Simulation summary

We ran r²SCAN on P<sub>6</sub>Pt<sub>4</sub>Sr (C2/c) and found that its formation enthalpy is -0.93 eV/atom.
We ran PBEsol on Hf<sub>5</sub>N<sub>6</sub>Zr (P-6) and found that its formation enthalpy is -1.64 eV/atom.
When Zr3Ni4Si3Ge (Imm2) is calculated with r²SCAN, the formation enthalpy is -0.89 eV/atom.
When In<sub>2</sub>MgSc<sub>3</sub> (P4/mmm) is calculated with MACE-MPA-0 (machine-learned potential), the formation enthalpy is -0.32 eV/atom.
When GaGeIn<sub>2</sub>La<sub>6</sub> (F222) is calculated with HSE06 (remark: doubtful: it includes the strain energy of another functional's geometry), the formation enthalpy is -0.62 eV/atom.
When Br<sub>4</sub>HgInPbTl (Cm) is calculated with SevenNet-l3i5 (machine-learned potential) (remark: doubtful: it relaxed to a cell whose proportions differ from the given one's by over 8%), the formation enthalpy is -0.78 eV/atom.
We ran TM on Mn3Fe2Ge3 (Fmmm) (remark: doubtful: it includes the strain energy of another functional's geometry) and found that its formation enthalpy is -0.18 eV/atom.
We ran PBEsol+D3(BJ) on Al<sub>2</sub>GeO<sub>5</sub> (Pnnm) (remark: doubtful: it includes the strain energy of another functional's geometry) and found that its formation enthalpy is -2.56 eV/atom.
When ordered KHf<sub>0.25</sub>Ti<sub>0.75</sub>S<sub>2</sub> (R-3m) is calculated with PBEsol, the formation enthalpy is -1.45 eV/atom.
We ran r²SCAN on Cu4CoSn2S7 (C2) (remark: not the ground state) and found that its formation enthalpy is -0.47 eV/atom.
When AlCoHf<sub>3</sub>InZr<sub>3</sub> (P-6) is calculated with r²SCAN, the formation enthalpy is -0.28 eV/atom.
When SnSi (P21) is calculated with HSE06, the formation enthalpy is 0.26 eV/atom.